Simulation summary

SiI₂CH₃* → SiICH₃* + I* on the Si-terminated TaSi₂(101̄2) surface | harmonic transition-state theory on rev-vdW-DF2 (remark: this method missed its lab check on barriers; the surface itself rearranges) | log10 of the site-normalized backward rate constant in s⁻¹ at unit coverages, 300 °C: 8.4
rutile TiO2 (P42/mnm), Ag on Ti's site | G₀W₀@r2SCAN + r2SCAN relaxation energies (remark: less sure for a partly filled d or f shell; a charge may not be stable; the host's gap is unsure; not converged with the cell's size; not checked against measurements) | (1+/0) defect level above the top of the valence band: 0.50 eV
3C-silicon carbide (F4̄3m), rhenium substitutional on carbon | r2SCAN with HSE06 band edges (remark: spin-orbit coupling matters here, and is left out; less sure for a partly filled d or f shell) | (2+/1+) defect level above the top of the valence band: 0.88 eV | (2+/1+) defect level below the bottom of the conduction band: 1.35 eV | (1+/0) defect level above the top of the valence band: 1.93 eV | (1+/0) defect level below the bottom of the conduction band: 0.30 eV
gas-phase reaction CrO2Cl2 + H2O → CrO2Cl(OH) + HCl | transition-state theory on r2SCAN-D4//PBE0-D3(BJ) (remark: not checked against measurements; the barrier from the reactants' complex may be much higher) | log10 of the pseudo-first-order rate constant in s⁻¹ at 100 Pa of co-reactant and 200 °C: -4.5 | log10 of the pseudo-first-order rate constant in s⁻¹ at 100 Pa of co-reactant and 300 °C: -3.2 | log10 of the pseudo-first-order rate constant in s⁻¹ at 100 Pa of co-reactant and 400 °C: -2.3